Ba2Pt4ZnSb3 (#115) was studied in DFT-r2SCAN, where its imaginary dielectric function ε2 (interband only) at 3 eV equals 8.4 and its imaginary dielectric function ε2 (interband only) at 5 eV equals 6.4. Within DFT-r2SCAN, LaTiSi3 (#194) is found to have an ωp of 2.99 eV, a root-mean-square Fermi velocity of 4.89 ×10⁵ m/s, an electrical resistivity times electron MFP of 29.1 ×10⁻¹⁶ Ω m², a ħω_p,min of 2.96 eV, a maximum plasma frequency of 3.04 eV and a best-axis ρλ of 28.7 ×10⁻¹⁶ Ω m². Within DFT-r2SCAN, Ba2Ga7Sn (#115) is found to have a shortest Ga–Ga bond length of 2.58 angstrom, a first-neighbor distance r(Ga–Sn) of 2.77 angstrom and a first-neighbor distance r(Ba–Ga) of 3.48 angstrom. Tilden's reagent (#14) was studied in r2SCAN+rVV10, where its average electron effective mass equals 3.80 m_0. Within DFT-r2SCAN, Ni9S8 (Fm-3m) is found to have an imaginary dielectric function ε2 (interband only) at 0.5 eV of 75, an imaginary dielectric function ε2 (interband only) at 0.75 eV of 33, an imaginary dielectric function ε2 (interband only) at 1 eV of 18, an imaginary dielectric function ε2 (interband only) at 1.25 eV of 14, an imaginary dielectric function ε2 (interband only) at 1.5 eV of 13 and an imaginary dielectric function ε2 (interband only) at 2 eV of 17. Within DFT-r2SCAN, YZn3Ga2 (#71) is found to have a real relative permittivity (n² − k²) at 633 nm of -1.8 and an imaginary part of the dielectric function at 633 nm of 40. Within r2SCAN+rVV10, CuMo6Te6 (#5) is found to have a DOS at EF of 0.31 per eV per atom. Within DFT-r2SCAN, Sr2Pd4GaSi3 (#115) is found to have a principal EFG component Vzz at the Sr site of 1.70 ×10²¹ V/m², an asymmetry parameter η of the Sr EFG tensor of 0.07, a magnitude of CQ(Sr) of 12.5 MHz, a frequency of the uppermost Sr NQR line of 2.09 MHz, a principal EFG component Vzz at the Ga site of -2.64 ×10²¹ V/m² and an asymmetry parameter η of the Ga EFG tensor of 0.00. Al(OH)2Br·2H2O (#15) was studied in r2SCAN+rVV10, where its energy offset between the first and second valence bands equals 0.00 eV. K3LiCu2F9 (#164) was studied in DFT-r2SCAN, where its energy above the convex hull equals 14 meV per atom, its E_coh equals 3.87 eV per atom and its calculated density equals 3.76 g/cc. NaLiLa2S4 (#74) was studied in DFT-r2SCAN, where its E_form equals -2.09 eV per atom. CoIr5 (#12) was studied in DFT-r2SCAN, where its shear modulus μ equals 207 GPa, its Young's modulus E equals 515 GPa, its Poisson ratio equals 0.24, its calculated density equals 20.5 g/cc, its bulk modulus −V(∂P/∂V) equals 335 GPa and its universal elastic anisotropy (AU) equals 0.26.